{"compound": "PbZr₀.₅Ti₀.₅O₃(001) thin-film capacitor (polar tetragonal P4mm phase) with O-terminated RuO₂(101) electrodes at zero bias (short circuit)", "system": "11 cation planes thick, ending in PbO, ordered alloy, rutile RuO2 strained to fit the film, single domain, at the interface that the polarization points away from", "method": "r2SCAN+rVV10", "remark": "not checked against measurements; the electrode is strained by up to 5.5%; an interface reacted; the film reconstructed here", "number of contacts from film Pb to electrode Ru, normalized by interface area [per nm²]": 11.5, "shortest contact distance between film Pb and electrode Ru atoms [Å]": 2.91, "⟨d⟩ of Pb(film)–Ru(electrode) contacts [Å]": 3.27}